Formula  Space group  System  Functional  Remark  Result
α-cristobalite SiO$_2$(101) slab bearing 4.9 single silanols (≡Si-OH) per square nanometer of surface  -  band of the bend of OH bonded to Si (mixed with the motion of the slab's own bonds; the 3rd highest in wavenumber of 3 such; one mode per cell) at the reacting site after the step O-H* + HfCp(NMe2)3 → O-Hf(C5H5)(NMe2)2* + HNMe2, 1.6 nm² surface cell  rev-vdW-DF2  such values missed their lab check in r2SCAN+rVV10; the product may have lower forms  harmonic wavenumber 977 cm-1
amorphous HfO2 with 6.7 OH per nm²  -  tetrakis(dimethylamido)hafnium adsorbed on a full inhibitor layer of (diethylamino)trimethylsilane (bound by SiMe3(NEt2) + H* → SiC3H9* + C4H11N; 2.5 per nm²), less one molecule per cell,, 1.19 nm² cell  ωB97M-V//r²SCAN+rVV10  not checked against measurements; one patch of a glass that a learned potential made  molecular adsorption energy (negative if bound) -1.15 eV
N vacancy in the near-interface region of Si$_3$N$_4$ on polar-face Al$_{0.25}$Ga$_{0.75}$N  -  in Al$_{0.25}$Ga$_{0.75}$N, 0.8 Å from interface 2 (Al$_{0.25}$Ga$_{0.75}$N (000-1), N face, against Si$_3$N$_4$), 3 Ga + 1 Si neighbours  hybrid DFT (HSE06)  one site in one model; one charge is only metastable; this method missed its lab check  transition level above valence band of Al0.25Ga0.75N (-1/-2) 4.24 eV; transition level below conduction band of Al0.25Ga0.75N (-1/-2) -0.52 eV; transition level above valence band of amorphous Si3N4 (-1/-2) 3.76 eV; transition level below conduction band of amorphous Si3N4 (-1/-2) 0.69 eV
Os-Al compound Os$_2$Al$_3$  I4/mmm  V_Os–V_Al complex  DFT (r2SCAN)  not checked against measurements; a lower path may exist; uses lower magnetic states in which it wasn't relaxed; an unusually small prefactor, for which the harmonic approximation is untested  Vineyard attempt frequency (along c) 0.048 THz
self-trapped-hole peroxide state (q = +2) in amorphous InGaZnO$_4$  -  charge +2, as a peroxide ion, with O bonded to Zn at 2.06 Å, Zn at 2.18 Å, In at 2.20 Å, and O bonded to Zn at 2.01 Å, In at 2.23 Å  DFT (r2SCAN)  a learned potential made the glass; the holes would rather be in the valence band  O-O bond length 1.490 Å; highest harmonic wavenumber of the defect's atoms, with the host held 853 cm-1; mean Bader charge of that O -0.70 e
CoSi  P213  C migration by the interstitial mechanism  RPBE + harmonic transition-state theory on rescaled r²SCAN geometries and vibrations  not checked against measurements; most of the impurity would be trapped at vacancies, so a measured diffusivity would be lower  log10 of the diffusivity in m²/s (100 °C) -13.4; log10 of the diffusivity in m²/s (400 °C) -10.5; log10 of the diffusivity in m²/s (800 °C) -9.1; activation energy of diffusion (Arrhenius slope at 400 °C) 0.49 eV; log10 of the diffusion prefactor D0 in m²/s (400 °C) -6.8
wurtzite AlN with Sc on 41.7% of the cation sites  -  (0001) film at +1% biaxial strain, one quasi-random Al28Sc20N48 cell  r²SCAN+rVV10  not checked against measurements  lattice constant a 3.341 Å; lattice constant c 4.889 Å
monoclinic (P21/c) ZrO2 with Al on 12.5% of the cation sites and compensating vacancies on 3.12% of the O sites, with the dopants filling adjacent cation planes in turn, normal to the polar phase's a axis  -  unstrained Zr$_{28}$Al$_4$O$_{62}$ supercell  DFT-PBEsol  not checked against measurements  mean optical permittivity 5.05
gas-phase reaction Bi(NEtMe)3 → BiH(NEtMe)2 + MeN=CHMe  -  -  ωB97M(2)//PBE0-D3(BJ)  not checked against measurements  activation enthalpy at 298 K (one step) 193.9 kJ/mol
amorphous 3:1:2 indium-gallium-zinc oxide  -  O atom (bonded to 2 In and 1 Ga; to 3 In and 1 Ga without the defect; 2.77 Å from the defect) at an O vacancy (charge 0; the missing O was bonded to 2 In and 1 Ga; nearest metals In at 1.7 Å, In at 1.9 Å, Ga at 2.3 Å, In at 3.3 Å and In at 3.7 Å)  DFT (r2SCAN)  such values missed their lab check; a learned potential made the glass; it may ionize in a larger cell  quadrupole coupling C_Q of ¹⁷O -4.29 MHz; field-gradient asymmetry η 0.58
amorphous Ga-Zn mixed oxide with a molar Ga-to-Zn ratio of 2:1  -  Zn atom (bonded to 5 O; 3.13 Å from the defect) at an O vacancy (charge +2; the missing O was bonded to 3 Ga; nearest metals Ga at 2.0 Å, Ga at 2.2 Å, Ga at 2.4 Å, Zn at 3.1 Å and Ga at 3.1 Å)  DFT (r2SCAN)  such values missed their lab check; a learned potential made the glass  quadrupole coupling C_Q of ⁶⁷Zn 14.5 MHz; field-gradient asymmetry η 0.20
Zr$_2$Si (dizirconium silicide)  I4/mcm  -  r²SCAN with spin–orbit coupling  not checked against measurements  product ρλ of resistivity and mean free path (constant mean free path, along a) 28.6 ×10⁻¹⁶ Ω m²; product ρλ of resistivity and mean free path (constant mean free path, along c) 11.8 ×10⁻¹⁶ Ω m²; product ρλ of resistivity and mean free path (constant mean free path, averaged over directions) 19.4 ×10⁻¹⁶ Ω m²
pair of neutral Kr and Sb atoms in vacuum  -  lowest-energy electronic solution found, head-on encounter, energy as E$_{CM}$  scalar-relativistic PBE0  not checked against measurements  distance of closest approach (at 1 eV) 2.753 Å; distance of closest approach (at 3 eV) 2.254 Å; distance of closest approach (at 10 eV) 1.857 Å; distance of closest approach (at 30 eV) 1.545 Å; distance of closest approach (at 100 eV) 1.212 Å; distance of closest approach (at 300 eV) 0.936 Å
clean Mo(110)  -  reaction [CH3S]* + MoCl5 → Cl* + [CH3S]MoCl4 at a full inhibitor layer of methanethiol (bound by MeSH → CH3S* + ½ H2; 7.8 per nm²), surface cell area 1.54 nm²  r²SCAN+rVV10  not checked against measurements; from a constrained structure, not a true saddle; the adsorbed precursor is ionized, so this holds only at about one per cell  activation barrier (from the adsorbed state) 1.70 eV
2×1-reconstructed Si(100) with each dimer atom terminated by one H  -  reaction Si-H* + AlMe2(OiPr) → Si-AlMe(OiPr)* + CH4 (ligand exchange on a hydrogen-ended surface), 1.18 nm² supercell  rev-vdW-DF2//r²SCAN+rVV10  not checked against measurements  adsorption energy before reaction (negative if bound) -0.50 eV; reaction energy (from the separated reactants to the separated products) -0.82 eV; reaction energy (from the separated reactants to the adsorbed products, before desorption) -0.98 eV; desorption energy of the gaseous product 0.16 eV
H/Si$_{0.25}$Ge$_{0.75}$(001)-(2×1) (covered except at the reacting site)  -  band of the antisymmetric Si-H stretch of SiH3 bonded to Si (4 modes per cell) at the reacting site after the step Si2H6(g) → SiH3* + SiH3* (at the two atoms of one dimer (bare Si and bare Si)), 2.5 nm² surface cell  DFT-PBEsol  not checked against measurements; the product may have lower forms  infrared intensity (per cell, field normal to the surface) 15 km/mol
wurtzite AlN alloyed with Mg and Zr at 16.7% and 16.7% of the cation sites, respectively  -  (0001) growth plane, 0% biaxial strain, disorder represented by a single quasi-random Al$_{32}$Mg$_8$Zr$_8$N$_{48}$ supercell  r²SCAN+rVV10  -  mean Born effective charge of Al (perpendicular to c) 2.62 e; mean Born effective charge of Al (along c) 2.74 e; mean Born effective charge of Mg (perpendicular to c) 1.84 e; mean Born effective charge of Mg (along c) 2.03 e; mean Born effective charge of Zr (perpendicular to c) 3.84 e; mean Born effective charge of Zr (along c) 4.20 e
reaction IrCl3(g) + e⁻ → IrCl2(g) + Cl⁻(g)  -  -  B2GP-PLYP-D3(BJ)//ωB97X-D3(BJ)  not checked against measurements  thermochemical threshold energy at 0 K -1.02 eV
zinc-blende Ge$_{0.5}$Si$_{0.5}$  -  $\mathrm{Mn_{Si}}$, ordered configuration, charge state 0, spin S = 3/2, n$_{def}$ = 1 × 10²⁰ cm⁻³  HSE06 (partly with r²SCAN force constants) + T-matrix and Boltzmann transport  the same calculation in r2SCAN missed its lab check; leaves out scattering by the defect's spin or reorientation; rough, as its electronic state depends on the k-points; the real, disordered material conducts heat much less well  mean phonon-defect scattering rate from the force-constant change alone (0.5 THz) 0.17 ns⁻¹; mean phonon-defect scattering rate from the force-constant change alone (1 THz) 4.0 ns⁻¹; mean phonon-defect scattering rate from the force-constant change alone (1.5 THz) 55 ns⁻¹; mean phonon-defect scattering rate from the force-constant change alone (2 THz) 270 ns⁻¹; mean phonon-defect scattering rate from the force-constant change alone (3 THz) 110 ns⁻¹; mean phonon-defect scattering rate from the force-constant change alone (4 THz) 89 ns⁻¹
bare GaN(10-10) surface  -  neutral C atom on N's site, 1.32 nm² supercell  HSE06-D3(BJ)//r²SCAN+rVV10  r2SCAN+rVV10 missed its lab check  segregation energy from the sixth atomic layer to the top atomic layer (negative if favourable) -0.96 eV; segregation energy from the sixth atomic layer to the second atomic layer (negative if favourable) -0.48 eV; segregation energy from the sixth atomic layer to the third atomic layer (negative if favourable) -0.45 eV; segregation energy from the sixth atomic layer to the fourth atomic layer (negative if favourable) -0.09 eV
amorphous WO$_3$ with 4.1 OH/nm² (model of the native oxide on W)  -  MoO2Cl2 adsorbed on a full inhibitor layer of bis(dimethylamino)dimethylsilane (bound by SiMe2(NMe2)2 + 2 H* → SiC4H13N* + C2H7N; 2.0 per nm²), less one molecule per cell,, surface cell area 1.46 nm²  transition-state theory on HSE06-D3(BJ)//r²SCAN+rVV10  not checked against measurements; one patch of a glass that a learned potential made; with estimated vibrations  Arrhenius activation energy of molecular desorption (400 °C) 1.41 eV; log10 of the rate constant of molecular desorption in s⁻¹ (250 °C) 4.2; log10 of the rate constant of molecular desorption in s⁻¹ (400 °C) 7.3; log10 of the rate constant of molecular desorption in s⁻¹ (550 °C) 9.2
solid Al(C14H22N5)(Me)2 (C14H22N5 has SMILES Cc1cc(C)n(CC[N-]CCn2nc(C)cc2C)n1)  -  molecular solid crystallizing in P21/c, primitive cell containing 4 formula units  r²SCAN+rVV10//rev-vdW-DF2  the same calculation in rev-vdW-DF2 missed its lab check on differences between like compounds  static sublimation energy (no vibrations) 151.7 kJ/mol; sublimation enthalpy at 298 K (estimated as the static energy minus 2RT) 146.8 kJ/mol
gas-phase dissociative electron attachment e⁻ + GeCl2(NMe3) → GeCl2⁻ + NMe3  -  -  PBE0-D3(BJ)//ωB97X-D3(BJ)  not checked against measurements  thermochemical threshold energy at 0 K -0.32 eV
amorphous SiOₓ with x = 1.5 (modelled as Si44O66)  -  reaction Si-O + HF → Si-F + H-O of one molecule with one Si-O bond, at one 1.63 Å bond picked as typical, with the attacked Si bonded to 3 O and 1 Si, and the leaving O to 2 Si at an angle of 146° to the bond, before the molecule comes  r²SCAN+rVV10  the glass is a bond-switching model  Bader charge of the attacked Si 2.58 e; Bader charge of the leaving O -1.65 e
4H-SiC(0001) (rest of the surface covered with H)  -  reaction Br* + H* → HBr(g) (recombinative desorption) at two neighbouring top atoms (Si-Br and Si-H), cell area 0.98 nm²  r²SCAN+rVV10  -  zero-point correction to the reaction energy (to the separated products) -0.12 eV
CH2CCCHCHC adsorbed on Al/Ir-terminated IrAl(110)  -  -  rev-vdW-DF2  this method missed its lab check  formation energy (against CH4(g) and H2(g)) 7.15 eV
SiO$_2$ on fully relaxed (001) Si$_{0.25}$Ge$_{0.75}$  -  Si atom (bonded to 1 O at 1.66 Å, 2 Ge at 2.41 to 2.43 Å and 1 Si at 2.44 Å; 0.7 Å into the Si0.25Ge0.75 from the interface) in a stack  PBEsol ΔSCF on HSE06 geometries  atoms' shifts narrowly missed their lab check; one small model of the interface; the alloy is an ordered stand-in; the frozen core made Si's shifts 12% too large in test molecules  core-level Si 2p binding-energy shift (relative to the mean line inside the Si0.25Ge0.75) 0.78 eV; initial-state part of the Si 2p shift (relative to the mean line inside the Si0.25Ge0.75) 0.50 eV; final-state (screening) part of the Si 2p shift (relative to the mean line inside the Si0.25Ge0.75) 0.28 eV
atomic Ni adsorbed on Al/Ni-terminated NiAl(110) precovered with 5.3 Al(CH3) per nm²  -  0.94 nm² cell  rev-vdW-DF2  -  net Bader charge on the adsorbate -2.49 e; work function change on adsorption 0.29 eV; highest harmonic wavenumber of the adsorbate 215 cm-1
(100)-oriented Cu$_2$O carrying 5.6 OH/nm² in bridge sites (simulating copper's native oxide) relative to an amorphous SiO$_2$ substrate carrying 4.1 OH/nm²  -  initial uptake of bis(2,4-dimethylpentadienyl)ruthenium with no inhibitor, precursor pressure at the surface 10 Pa  transition-state theory on r²SCAN+rVV10 (no better than guessing on published processes)  this method missed its lab check on sticking probabilities; first steps on ideal surfaces, not a film's selectivity; one patch of a glass that a learned potential made; the slab has a lower form; this approach missed its lab check on selectivity; uptake on SiO2 is rough; uptake on oxidised Cu may be too low  log10 of the uptake rate on oxidised Cu over that on SiO2 (150 °C) 3.0; log10 of the uptake rate on oxidised Cu over that on SiO2 (250 °C) 1.6; log10 of the uptake rate on oxidised Cu over that on SiO2 (350 °C) 1.3
Ti (titanium)  P6$_3$/mmc  under [0001] uniaxial tensile stress  DFT (r2SCAN)  in r2SCAN the structure is unstable, or nearly so, even before it's strained; sensitive to the electronic smearing  true tensile stress (at 15% tensile strain) 17.0 GPa; true tensile stress (at 17.5% tensile strain) 17.6 GPa; true tensile stress (at 20% tensile strain) 18.4 GPa; true tensile stress (at 22.5% tensile strain) 19.4 GPa; true tensile stress (at 25% tensile strain) 20.6 GPa; true tensile stress (at 27.5% tensile strain) 21.8 GPa
TiHI3 adsorbed on Al-terminated Al3Ti(110)  -  -  RPBE//rev-vdW-DF2  the same calculation in rev-vdW-DF2 missed its lab check  formation energy (against Ti(s), HI(g) and H2(g)) -4.66 eV
Al-terminated L12 Al3Sc(100) with one adsorbed F atom per cell  -  surface cell area 134 Å²  DFT (r2SCAN)  -  mean Al-F bond length between added atoms and the substrate 1.88 Å